First-principles data

MgPt$_5$Sn (P4/mmm)
functional: r²SCAN
remark: metallic, and in good metals electrons carry most of the heat
bulk over shear modulus: 2.57
longitudinal sound speed: 4.23 km/s
transverse sound speed: 2.14 km/s
mean sound speed: 2.40 km/s
Debye temperature: 278 K
minimum lattice thermal conductivity: 0.72 W/(m K)

La$_3$SbTe$_2$ (C2/c)
functional: r2SCAN+rVV10
remark: metallic, and in good metals electrons carry most of the heat
bulk over shear modulus: 1.95
longitudinal sound speed: 3.94 km/s
transverse sound speed: 2.17 km/s
mean sound speed: 2.42 km/s
Debye temperature: 222 K
minimum lattice thermal conductivity: 0.44 W/(m K)

Cu$_3$GeO$_4$ (Cm)
functional: r²SCAN
bulk over shear modulus: 3.26
longitudinal sound speed: 4.89 km/s
transverse sound speed: 2.28 km/s
mean sound speed: 2.57 km/s
Debye temperature: 337 K
minimum lattice thermal conductivity: 1.0 W/(m K)

BaIr2Al3 (Cmcm)
functional: r²SCAN
remark: metallic, and in good metals electrons carry most of the heat
bulk over shear modulus: 2.11
longitudinal sound speed: 4.64 km/s
transverse sound speed: 2.50 km/s
mean sound speed: 2.79 km/s
Debye temperature: 308 K
minimum lattice thermal conductivity: 0.73 W/(m K)

HfVSi (I4/mmm)
functional: r²SCAN
remark: metallic, and in good metals electrons carry most of the heat
bulk over shear modulus: 1.94
longitudinal sound speed: 5.32 km/s
transverse sound speed: 2.94 km/s
mean sound speed: 3.27 km/s
Debye temperature: 387 K
minimum lattice thermal conductivity: 0.98 W/(m K)

Y$_4$CTe$_2$Se (P2/m)
functional: r²SCAN
remark: metallic, and in good metals electrons carry most of the heat
bulk over shear modulus: 1.53
longitudinal sound speed: 4.95 km/s
transverse sound speed: 2.93 km/s
mean sound speed: 3.24 km/s
Debye temperature: 332 K
minimum lattice thermal conductivity: 0.71 W/(m K)

YMgAgAu (F-43m)
functional: r²SCAN
remark: metallic, and in good metals electrons carry most of the heat
bulk over shear modulus: 4.02
longitudinal sound speed: 3.62 km/s
transverse sound speed: 1.56 km/s
mean sound speed: 1.77 km/s
Debye temperature: 192 K
minimum lattice thermal conductivity: 0.50 W/(m K)

RbNaHgF$_6$ (P312)
functional: r²SCAN
bulk over shear modulus: 2.84
longitudinal sound speed: 2.82 km/s
transverse sound speed: 1.38 km/s
mean sound speed: 1.55 km/s
Debye temperature: 172 K
minimum lattice thermal conductivity: 0.43 W/(m K)

MoTbO4Cl (C2/m)
functional: r²SCAN
bulk over shear modulus: 3.47
longitudinal sound speed: 4.78 km/s
transverse sound speed: 2.18 km/s
mean sound speed: 2.46 km/s
Debye temperature: 283 K
minimum lattice thermal conductivity: 0.76 W/(m K)

MnCo$_5$ (Cmmm)
functional: r²SCAN
remark: metallic, and in good metals electrons carry most of the heat
bulk over shear modulus: 3.02
longitudinal sound speed: 5.49 km/s
transverse sound speed: 2.63 km/s
mean sound speed: 2.96 km/s
Debye temperature: 392 K
minimum lattice thermal conductivity: 1.2 W/(m K)

MgZrBi2 (P4/mmm)
functional: r2SCAN+rVV10
remark: metallic, and in good metals electrons carry most of the heat
bulk over shear modulus: 2.33
longitudinal sound speed: 3.49 km/s
transverse sound speed: 1.82 km/s
mean sound speed: 2.04 km/s
Debye temperature: 208 K
minimum lattice thermal conductivity: 0.47 W/(m K)

Y$_4$AgZn$_3$ (R$\bar{3}$m)
functional: r²SCAN
remark: metallic, and in good metals electrons carry most of the heat
bulk over shear modulus: 1.95
longitudinal sound speed: 4.35 km/s
transverse sound speed: 2.40 km/s
mean sound speed: 2.67 km/s
Debye temperature: 280 K
minimum lattice thermal conductivity: 0.63 W/(m K)

Sc$_4$Pt$_3$Ge (R$\bar{3}$m)
functional: r²SCAN
remark: metallic, and in good metals electrons carry most of the heat
bulk over shear modulus: 3.76
longitudinal sound speed: 4.32 km/s
transverse sound speed: 1.91 km/s
mean sound speed: 2.16 km/s
Debye temperature: 245 K
minimum lattice thermal conductivity: 0.66 W/(m K)

La$_4$AuZn$_3$ (P4/mmm)
functional: r²SCAN
remark: metallic, and in good metals electrons carry most of the heat
bulk over shear modulus: 2.10
longitudinal sound speed: 3.45 km/s
transverse sound speed: 1.86 km/s
mean sound speed: 2.08 km/s
Debye temperature: 208 K
minimum lattice thermal conductivity: 0.45 W/(m K)

NaCl-type tin monoselenide
functional: r2SCAN+rVV10
bulk over shear modulus: 1.70
longitudinal sound speed: 4.04 km/s
transverse sound speed: 2.32 km/s
mean sound speed: 2.57 km/s
Debye temperature: 256 K
minimum lattice thermal conductivity: 0.54 W/(m K)
measured: SnSe (Pnma): longitudinal speed of sound = 2730 m/s (ultrasonic pulse echo), transverse speed of sound = 1250 m/s (ultrasonic pulse echo), Debye temperature = 141 K (from elastic constants, ultrasonic pulse echo)

HfZr$_2$IrAu$_2$Al$_3$ (Amm2)
functional: r²SCAN
remark: metallic, and in good metals electrons carry most of the heat
bulk over shear modulus: 2.07
longitudinal sound speed: 4.94 km/s
transverse sound speed: 2.68 km/s
mean sound speed: 2.99 km/s
Debye temperature: 339 K
minimum lattice thermal conductivity: 0.83 W/(m K)

Ca$_3$Mg$_2$Zn$_7$ (R$\bar{3}$m)
functional: r²SCAN
remark: metallic, and in good metals electrons carry most of the heat
bulk over shear modulus: 1.60
longitudinal sound speed: 4.67 km/s
transverse sound speed: 2.73 km/s
mean sound speed: 3.03 km/s
Debye temperature: 334 K
minimum lattice thermal conductivity: 0.77 W/(m K)

Sr5Si2P (I4/mcm)
functional: r²SCAN
remark: metallic, and in good metals electrons carry most of the heat
bulk over shear modulus: 1.44
longitudinal sound speed: 4.49 km/s
transverse sound speed: 2.70 km/s
mean sound speed: 2.99 km/s
Debye temperature: 283 K
minimum lattice thermal conductivity: 0.56 W/(m K)

K$_3$CeY$_2$Se$_6$ (C2/m)
functional: r2SCAN+rVV10
bulk over shear modulus: 1.57
longitudinal sound speed: 4.17 km/s
transverse sound speed: 2.45 km/s
mean sound speed: 2.71 km/s
Debye temperature: 262 K
minimum lattice thermal conductivity: 0.53 W/(m K)

ScNiRhIr (Pmmm)
functional: r²SCAN
remark: metallic, and in good metals electrons carry most of the heat
bulk over shear modulus: 2.17
longitudinal sound speed: 5.36 km/s
transverse sound speed: 2.86 km/s
mean sound speed: 3.20 km/s
Debye temperature: 394 K
minimum lattice thermal conductivity: 1.1 W/(m K)

K2NiF4-type potassium tetrafluoromanganate(II)
functional: r2SCAN+U
bulk over shear modulus: 2.23
longitudinal sound speed: 5.08 km/s
transverse sound speed: 2.69 km/s
mean sound speed: 3.01 km/s
Debye temperature: 352 K
minimum lattice thermal conductivity: 0.90 W/(m K)

Rb$_2$(N$_3$)I (P4/mbm)
functional: r2SCAN+rVV10
bulk over shear modulus: 1.65
longitudinal sound speed: 3.10 km/s
transverse sound speed: 1.80 km/s
mean sound speed: 1.99 km/s
Debye temperature: 202 K
minimum lattice thermal conductivity: 0.43 W/(m K)

CuCrAsO$_6$ (P4$_2$nm)
functional: r2SCAN+U
bulk over shear modulus: 2.54
longitudinal sound speed: 7.81 km/s
transverse sound speed: 3.96 km/s
mean sound speed: 4.44 km/s
Debye temperature: 627 K
minimum lattice thermal conductivity: 2.0 W/(m K)

ScZr5Al2 (Pbam)
functional: r²SCAN
remark: metallic, and in good metals electrons carry most of the heat
bulk over shear modulus: 1.80
longitudinal sound speed: 5.48 km/s
transverse sound speed: 3.10 km/s
mean sound speed: 3.44 km/s
Debye temperature: 372 K
minimum lattice thermal conductivity: 0.85 W/(m K)

Y6ZnSn2 (P-62m)
functional: r²SCAN
remark: metallic, and in good metals electrons carry most of the heat
bulk over shear modulus: 1.60
longitudinal sound speed: 4.47 km/s
transverse sound speed: 2.61 km/s
mean sound speed: 2.90 km/s
Debye temperature: 283 K
minimum lattice thermal conductivity: 0.58 W/(m K)

YSc$_2$Mg$_6$ (P6/mmm)
functional: r²SCAN
remark: metallic, and in good metals electrons carry most of the heat
bulk over shear modulus: 1.55
longitudinal sound speed: 5.79 km/s
transverse sound speed: 3.41 km/s
mean sound speed: 3.78 km/s
Debye temperature: 388 K
minimum lattice thermal conductivity: 0.84 W/(m K)

Y$_8$MgC$_4$ (C2/m)
functional: r²SCAN
remark: metallic, and in good metals electrons carry most of the heat
bulk over shear modulus: 2.03
longitudinal sound speed: 5.01 km/s
transverse sound speed: 2.73 km/s
mean sound speed: 3.05 km/s
Debye temperature: 320 K
minimum lattice thermal conductivity: 0.73 W/(m K)

MoMnSb (F$\bar{4}$3m)
functional: r²SCAN
remark: metallic, and in good metals electrons carry most of the heat
bulk over shear modulus: 2.48
longitudinal sound speed: 5.15 km/s
transverse sound speed: 2.64 km/s
mean sound speed: 2.95 km/s
Debye temperature: 342 K
minimum lattice thermal conductivity: 0.88 W/(m K)

MgSeF$_6$ (P2$_1$/c)
functional: r²SCAN
bulk over shear modulus: 0.90
longitudinal sound speed: 4.39 km/s
transverse sound speed: 2.94 km/s
mean sound speed: 3.21 km/s
Debye temperature: 405 K
minimum lattice thermal conductivity: 1.0 W/(m K)

CaMg$_2$Zn (Cmcm)
functional: r²SCAN
remark: metallic, and in good metals electrons carry most of the heat
bulk over shear modulus: 1.86
longitudinal sound speed: 4.95 km/s
transverse sound speed: 2.77 km/s
mean sound speed: 3.08 km/s
Debye temperature: 317 K
minimum lattice thermal conductivity: 0.70 W/(m K)

Ag$_6$TaNbTe$_8$ (P$\bar{4}$m2)
functional: r2SCAN+rVV10
bulk over shear modulus: 2.11
longitudinal sound speed: 2.43 km/s
transverse sound speed: 1.31 km/s
mean sound speed: 1.46 km/s
Debye temperature: 137 K
minimum lattice thermal conductivity: 0.28 W/(m K)

CaMnIrSi$_2$ (I$\bar{4}$m2)
functional: r²SCAN
remark: metallic, and in good metals electrons carry most of the heat
bulk over shear modulus: 1.53
longitudinal sound speed: 5.80 km/s
transverse sound speed: 3.43 km/s
mean sound speed: 3.80 km/s
Debye temperature: 444 K
minimum lattice thermal conductivity: 1.1 W/(m K)